Calculated properties

According to r2SCAN, with independent particles, cubic Cu2GaSn (#225) has a 365 nm k value of the film of 3.18 and a real part of the film's complex refractive index at 365 nm of 0.87. According to r2SCAN+U, a tetragonal Ca4MnO5(001) slab (#87) has a specific surface energy of 0.8 J m⁻².